Computed values

At the derived from the RPA on the spins' coupling (on r2SCAN+U's orbitals) level, Mn3Fe9O16 in P2, #3 shows an abs(ΔE_RPA) between FM and the lowest-lying non-FM ordering of 241 meV per magnetic atom. According to r2SCAN+U+rVV10, Cu2FeGa3O7 in R3m, #160 has a G of 56 GPa and a Young's modulus of elasticity of 153 GPa. According to r2SCAN, GaTiN in P3m1, #156 has a mass per unit volume of 5.66 g/cm³, an E_compound − E_competing phases of 191 meV atom⁻¹, an atomization energy per atom of 5.21 eV atom⁻¹ and a DOS at E_F of 0.46 per eV per atom. At the r2SCAN level, Cs2K7Ti4HF26 in Cm shows a cell volume per atom of 17 Å^3/atom. According to optB86b-vdW, TiTl2 in P-3m1 has a calculated band-gap energy of 0.0 eV. At the r2SCAN+U level, LiBa4MnWTeO12 in P-3m1, #164 shows a net spin moment of 0.0 μB per atom. According to r2SCAN, In2HfO5 in P-3m1, #164 has a heat of formation of -2.3 eV atom⁻¹. At the HSEsol level, Cs2CuGaCl6 in Fm-3m, #225 shows a heat of formation of -1.5 eV atom⁻¹. At the r2SCAN level, Sr4CuO5 in P42/mmc, #131 shows a cell volume per atom of 16 Å^3/atom. At the r2SCAN level, Sc2BiTe in P-6m2 shows a heat of formation of -1.1 eV atom⁻¹. According to r2SCAN+U, MnAuF3 in P21/c, #14 has a calculated band-gap energy of 0.0 eV. At the r2SCAN level, Mn2Cu(011) in Fddd, #70 shows a surface formation energy of 1.8 J m-2. According to r2SCAN+U+rVV10, MoF5 in C2/m has a mass per unit volume of 3.96 g/cm³ and an E_compound − E_competing phases of -5 meV atom⁻¹. Measurements on it find a density of 3.5 g/cm³ (monoclinic, 298 K). According to r2SCAN+U, tetragonal spinel CuRh2O4 has a heat of formation of -0.9 eV atom⁻¹. According to r2SCAN, Ag2IrGa in P4/nmm, #129 has a heat of formation of -0.1 eV atom⁻¹. According to r2SCAN, HfWRu in P3m1 has a net spin moment of 0.0 μB per atom. At the r2SCAN+rVV10 level, ZrSiSe4 in P21/c, #14 shows a mass per unit volume of 4.63 g/cm³, an E_compound − E_competing phases of 6 meV atom⁻¹ and an atomization energy per atom of 4.63 eV atom⁻¹. At the HSE06 level, Mn6O6TeF6 in R-3 shows a calculated E_g^dir of 3.44 eV. At the r2SCAN+rVV10 level, HfP2Se7 in C2/m, #12 shows a heat of formation of -0.5 eV atom⁻¹. According to r2SCAN+rVV10, MnNi2Bi in Pmmn, #59 has a calculated band-gap energy of 0.0 eV. At the r2SCAN level, SrSn2Se5 in P-1, #2 shows a mass per unit volume of 5.01 g/cm³, an E_compound − E_competing phases of 82 meV atom⁻¹ and an atomization energy per atom of 3.45 eV atom⁻¹. According to r2SCAN+U, LaV3O6 in C2/m has a mass per unit volume of 4.99 g/cm³ and an E_compound − E_competing phases of 60 meV atom⁻¹. According to G0W0@r2SCAN, Zn2SeS in Pna21 has an onset energy of fast electron-initiated impact ionization (G0W0) of 8.1 eV, an onset energy of fast impact ionization for holes (G0W0) of 12.5 eV, a G_0W_0 lifetime τ_e at E − E_CBM = 15 eV of 0.68 fs and a calculated G₀W₀ bandgap E_g entering the impact ionisation rates of 3.16 eV. According to r2SCAN, ordered Sc0.25Ga0.75N in Cm, #8 has a cell volume per atom of 12 Å^3/atom. According to r2SCAN, W3SiN6 in P31m, #157 has a net spin moment of 0.0 μB per atom. At the r2SCAN+rVV10 level, YIn2N3 in Cmc21, #36 shows a calculated band-gap energy of 1.6 eV. At the r2SCAN level, TiMnCo4Ge2(103) in I41/amd, #141 shows a surface formation energy of 2.3 J m-2. According to r2SCAN, ScFe4B in P6/mmm, #191 has a heat of formation of -0.2 eV atom⁻¹. At the r2SCAN level, a (010)-oriented surface of LiBO2 (lithium metaborate) in Pna21, #33 shows an E_vac − E_VBM of 6.8 eV. At the r2SCAN+rVV10 level, Fe3CoGe2 in P3m1, #156 shows a mass per unit volume of 8.57 g/cm³, an E_compound − E_competing phases of 97 meV atom⁻¹, an atomization energy per atom of 4.68 eV atom⁻¹ and a DOS at E_F of 0.41 per eV per atom. At the r2SCAN level, Ti5FeSb6 in P-3m1, #164 shows a bulk elastic modulus of 91 GPa. At the r2SCAN+U level, CuV2O6 (copper metavanadate) in P-1, #2 shows a cell volume per atom of 12 Å^3/atom.